{"compound": "single H trapped at an O vacancy in amorphous In–Mg–O with an In:Mg cation ratio of 5:1", "system": "mean over sites", "method": "HSE", "remark": "a learned potential made the glass; not checked against measurements; only 6 of 12 sites gave a value; leaves out levels buried in the valence band, so may be too shallow; some of its traps are shallow in r2SCAN, and may ionise in a larger cell", "occupied Kohn–Sham defect level relative to the CBM, q = -1 [eV]": -0.57}
{"compound": "single H trapped at an O vacancy in amorphous In–Zn–O with an In:Zn cation ratio of 5:1", "system": "mean over sites", "method": "r²SCAN", "remark": "a learned potential made the glass; not checked against measurements; leaves out levels buried in the valence band, so may be too shallow; some of its traps are shallow in r2SCAN, and may ionise in a larger cell", "occupied Kohn–Sham defect level relative to the CBM, q = -1 [eV]": -0.03}